Simulation summary

We ran transition-state theory on ωB97M-V//r2SCAN+rVV10 on tetrakis(dimethylamido)hafnium adsorbed on a full inhibitor layer of 1-hexyne (bound by BuCCH + OH* → C6H9* + H2O; 5.0 per nm²) on a-HfO2 with an OH site density of 6.7 sites/nm² (1.19 nm² cell, gas at 10 Pa) (remark: not checked against measurements; one patch of a glass that a learned potential made; with estimated vibrations) and found that its log10(equilibrium coverage) of the molecularly adsorbed species at 250 °C, as a fraction of sites and with reactions neglected is -7.6. When triethylaluminium adsorbed on a full inhibitor layer of butanethiol (bound by BuSH → C4H9S* + ½ H2; 6.1 per nm²), less one molecule per cell, on bare W(110) surface (1.48 nm² cell, gas at 10 Pa) is calculated with transition-state theory on r2SCAN+rVV10 (remark: not checked against measurements; the reference layer relaxed to a lower form; with estimated vibrations), the log10(equilibrium coverage) of the molecularly adsorbed species at 250 °C, as a fraction of sites and with reactions neglected is -8.5. We ran transition-state theory on optB88-vdW//r2SCAN+rVV10 on dicobalt hexacarbonyl tert-butylacetylene adsorbed on a full inhibitor layer of aniline (bound by aniline → C6H6N* + ½ H2; 4.5 per nm²), less one molecule per cell, on TiN(100) (clean surface) (1.78 nm² cell, gas at 10 Pa) (remark: not checked against measurements; with estimated vibrations) and found that its log10(equilibrium coverage) of the molecularly adsorbed species at 250 °C, as a fraction of sites and with reactions neglected is -5.5. We ran transition-state theory on ωB97M-V//r2SCAN+rVV10 on hydridodimethylaluminium adsorbed on a full inhibitor layer of (dimethylamino)trimethylsilane (bound by SiMe3(NMe2) + H* → SiC3H9* + C2H7N; 0.7 per nm²) on methylated amorphous SiO2 (a model of SiOCH), with 2.8 Si-CH3 and 1.4 OH per nm² (1.45 nm² cell, gas at 10 Pa) (remark: not checked against measurements; one patch of a glass that a learned potential made; the slab may have a lower form; with estimated vibrations) and found that its log10(equilibrium coverage) of the molecularly adsorbed species at 250 °C, as a fraction of sites and with reactions neglected is -6.2.